Computed values

CsKCdSn (Amm2), neutral K-site vacancy (V_K), pure-element reservoirs, 32-atom supercell | r²SCAN | defect formation energy: 0.96 eV
Hf₂Pt₈AlNi₅ (Cm), middle one of the dopant pairs | r²SCAN (remark: doubtful: the cells may differ in a second way, such as a distortion that only some of them made, so their differences needn't come from the stated change) | pair association energy (negative favors association): 1.455 eV
Y₆Si₂PTe₃ (C2/m), neutral Te-site vacancy (V_Te) (site 1 of 2), supercell of 36 atoms | r²SCAN | mean density of states in a window of roughly ±0.4 eV centred on E_F: 0.302 states/eV per atom
GaBAl3N5 (Cm) | r²SCAN | ρ_calc: 3.982 g/cm3 | nearest-neighbor distance averaged over all atoms: 1.771 angstrom | unit cell dimension a: 15.67 angstrom | lattice parameter b: 3.013 angstrom | lattice parameter c: 4.247 angstrom | β angle of the conventional unit cell: 105.7 degrees
Mn₂SeSO₈ (Amm2) | MS2 | largest atomic spin magnetic moment: 4.455 μ_B
Ca₂H₃Br (P3̄m1), (112̄0)-oriented surface, 11.6 Å thick film | r²SCAN | electron affinity: 1.00 eV
Na₅AgAs₂ (C2/m) | GGA-PBEsol | volume: 23.4 Å³/atom
YbZnSn, (112̄0) surface slab, approximately 9 Å thick, with In on the outermost Sn sites | r²SCAN | computed energy band gap: 0.00 eV
Ba2GaAl4Si3 (P-4m2), neutral Ba vacancy, 30-atom cell, from the pure elements | r²SCAN | defect formation energy: 2.37 eV
D024 TiPt₃ (P6₃/mmc), Au incorporated on the Pt sublattice (Au_Pt) (site 1 of 2), site fraction 1/24 | HSE | substitution energy E_sub: 1.19 eV
HfAgCuIn (F-43m), (110) surface, 6.9 Å film | r²SCAN | mean density of states in a window of roughly ±0.2 eV centred on E_F: 0.669 states/eV per atom
NbW, (111) surface slab, approximately 7 Å thick, with V on the outermost Nb sites | AM05 | magnetic moment: 0.22 μ_B/atom
In5Sn6 (C2/m) | PET-OMAD-S (machine-learned potential) (remark: doubtful: it relaxed to a cell whose proportions differ from the given one's by over 8%) | G_VRH: 8.84 GPa | aggregate Young's modulus Y (VRH): 24.79 GPa | Poisson's ratio (Hill): 0.402 | longitudinal sound velocity v_l (polycrystalline): 2.739 km s⁻¹ | transverse wave speed c_T in a polycrystalline solid: 1.110 km s⁻¹ | θ_D from elastic constants: 124.7 K
Pd₈Au₃ (C2/m), (100)-oriented surface, 8.5 Å thick film | HSE | work function Φ: 5.07 eV
HCoO2 (R-3m), (10-10) surface, 8.2 Å film | HISS (remark: doubtful) | work function Φ: 6.78 eV
AgCuAsO₄ (I4̄) | GGA-PBEsol | magnetic moment: 0.13 μ_B/atom